[r2SCAN+rVV10] AuBr18Cs6Pb5 (space group P-1) (remark: the magnetic order is undecided): maximum magnetic moment on an individual atom = 0.39 μB, J_s = 0.00 T, absolute spin polarisation at the Fermi level = 0.00 %, energy advantage of parallel spin alignment over the best alternative arrangement = -2 meV per magnetic atom
[DFT-r2SCAN] MgCu4P2 (space group P42/mnm): incompressibility = 117 GPa
[DFT-r2SCAN] RbHf2Zr3N6 (space group P-3m1): incompressibility = 183 GPa
[DD-r2SCANH with spin-orbit coupling] CuIn2PSe2 (space group I-4m2): lowest direct band-to-band transition energy minus band gap in DD-r2SCANH = 0.00 eV
[DFT-r2SCAN] CuPd3RhSc5 (space group P4/nmm): enthalpy of formation = -0.78 eV atom⁻¹
[DFT-HSE06] Y2Be2FeSi2O10 (space group P21/c): cell volume per atom = 10.4 Å^3/atom
[DFT-r2SCAN] Cu3Te2 (space group P21/m): incompressibility = 50 GPa
[DFT-r2SCAN] ThTiO4 (space group I41/amd): incompressibility = 165 GPa
[DFT-r2SCAN] Be3CoZn2 (space group R-3m): density = 5.98 g/cm^3, ΔE vs. competing phases = 59 meV atom⁻¹, cohesive energy E_c = 3.27 eV atom⁻¹, density of states at the Fermi level = 0.29 per eV per atom
[r2SCAN+rVV10] Rb3S32Ta3W13 (space group P-6): rigidity modulus = 23 GPa, Young's modulus = 59 GPa
[DFT-r2SCAN] CaMg7Si8As16 (space group P1): net magnetization = 0.00 μB/atom
[DFT-HSE06] AlO4Ta (space group P2/c): theoretical E_g = 5.36 eV
[DFT-r2SCAN] Cu7Se4 (space group C2/m): rigidity modulus = 18 GPa, Young's modulus = 46 GPa
[a learned potential, on slabs that it relaxed and DFT didn't] LiO2Ta (space group R-3m): average surface energy of the equilibrium crystal shape from slabs relaxed with a machine-learned potential rather than DFT = 1.89 J/m², relative area of the predominant {hkl} family on the equilibrium crystal shape (ECS), from MLIP-optimized slabs without DFT reoptimization = 32 %, Wulff shape flatness (MLIP-relaxed slabs, no DFT relaxation) = 1.52, equilibrium morphology elongation (slabs optimised with an ML potential, not with DFT) = 1, sphericity Ψ of the Wulff construction from slabs optimized with a machine-learned interatomic potential and not with DFT = 0.91
[DFT-r2SCAN] Mg2TaRu (space group P4/nmm): rigidity modulus = 68 GPa, Young's modulus = 161 GPa
[r2SCAN+U] CoCu11La12O36 (space group P-1): density = 7.21 g/cm^3